First-principles data

glassy Ga2O3, O atom (neighbours Ga at 1.97 Å (which has 4 O), Ga at 2.00 Å (5 O), Ga at 2.03 Å (5 O), Ga at 2.24 Å (5 O)), defect-free, melt-quenched sample 2, broadened by 1 eV, energy scale aligned to the experimental peak of ZnO | r2SCAN with a full core hole (remark: not checked against measurements; a learned potential made the glass) | oxygen K-edge photoabsorption cross section at peak 1 of 4: 1.70 Mb | O K-edge absorption cross section at the 2nd of 4 peaks: 0.67 Mb | O K-edge absorption cross section at the 3rd of 4 peaks: 0.73 Mb | peak absorption cross section σ_peak at the oxygen K edge (4th peak out of 4): 0.78 Mb
amorphous multicomponent oxide with In, Ga and Zn cations in a mole ratio of 1:1:4, O atom (neighbours Ga at 1.82 Å (which has 4 O), Zn at 1.96 Å (4 O), Zn at 1.98 Å (4 O)), defect-free, melt-quenched sample 1, broadened by 1 eV, energy scale aligned to the experimental peak of ZnO | LAK with a full core hole on r2SCAN geometries (remark: not checked against measurements; a learned potential made the glass) | oxygen K-edge photoabsorption cross section at peak 1 of 3: 1.06 Mb | O K-edge absorption cross section at the 2nd of 3 peaks: 0.99 Mb | O K-edge absorption cross section at the 3rd of 3 peaks: 0.40 Mb
amorphous multicomponent oxide with In, Ga and Zn cations in a mole ratio of 1:2:1, O atom (neighbours Ga at 1.93 Å (which has 4 O), Ga at 2.02 Å (4 O), Zn at 2.07 Å (5 O), In at 2.30 Å (5 O); 2.9 Å from the defect) at an O vacancy (charge +2; the missing O was bonded to 2 Ga and 1 Zn; nearest metals Zn at 2.2 Å, Ga at 2.3 Å, Ga at 2.6 Å, Zn at 3.3 Å and Zn at 3.5 Å), 1 eV broadening, energies calibrated against the measured ZnO peak | r2SCAN with a full core hole (remark: not checked against measurements; a learned potential made the glass) | oxygen K-edge photoabsorption cross section at peak 1 of 2: 1.01 Mb | O K-edge absorption cross section at the 2nd of 2 peaks: 0.71 Mb
amorphous In-Ga-Zn oxide (In:Ga:Zn = 10:1:1), O atom (neighbours Ga at 1.90 Å (which has 5 O), Zn at 2.07 Å (5 O), In at 2.20 Å (6 O), In at 2.27 Å (7 O)), defect-free, quenched sample 3, 1 eV broadening, energy scale calibrated to ZnO's measured peak | r2SCAN with half a core hole (remark: not checked against measurements; a learned potential made the glass) | oxygen K-edge photoabsorption cross section at peak 1 of 3: 0.85 Mb | O K-edge absorption cross section at the 2nd of 3 peaks: 0.82 Mb | O K-edge absorption cross section at the 3rd of 3 peaks: 1.03 Mb